{"formula": "orthorhombic Nb2MoO8", "sg": "Cmm2, no. 35", "case": "-1.2% [010] uniaxial strain", "xc": "r2SCAN meta-GGA", "total energy per atom referenced to zero strain [meV atom⁻¹]": 1.977, "uniaxial tensile stress (negative in compression) [GPa]": -3.600}